When the removal of one surface atom as CoBr3(g) on initially bare CoSi2(111), ending in a Si-Co-Si trilayer, after adsorbing 16.4 Br per nm² (1.10 nm² cell) is calculated with RPBE//r²SCAN+rVV10 (remark: not checked against measurements; a rebuilt layer, which a real surface needn't reach; an upper bound; its electronic state is in doubt; r2SCAN+rVV10's magnetism here may be an artefact), the E_rem, lowest value among the sites found, any ligands sourced from the surface is 2.91 eV.
When the reaction MnH* + Cl* + H2(g) → MnH2* + HCl(g) at a top Mn atom (originally bonded to 5 Cl) on (10-14)-oriented MnCl2 surface (cell area 1.58 nm²) is calculated with HSE06-D3(BJ)//r²SCAN+rVV10 (remark: not checked against measurements; a state may be metastable), the ligand uptake energy (negative = exothermic) is 1.99 eV.
When an ordered monolayer of the thiol C6H6S (R-SH → RS* + H*, R = phenyl, H* on a surface anion) on clean monoclinic ZrO2(001) (Γ = 2.48 molecules nm⁻², 2/cell) is calculated with BEEF-vdW on rev-vdW-DF2 geometries (remark: not checked against measurements; the surface may rebuild to a lower form), the energy of reaction per attached molecule starting from the unfunctionalised substrate and the gas (negative if downhill) is -1.19 eV.
When the reaction SiBr2I2* → SiBrI2* + Br* on Si-terminated HfSi(210) (axes b < c < a) is calculated with harmonic transition-state theory on optB88-vdW//rev-vdW-DF2 (remark: the same calculation in rev-vdW-DF2 missed its lab check on barriers; an adsorbate has partly split; it probably has a faster way to split), the log10(kf/s⁻¹) at 200 °C is 10.2, the log10(kf/s⁻¹) at 300 °C is 10.6 and the log10(kf/s⁻¹) at 400 °C is 10.8.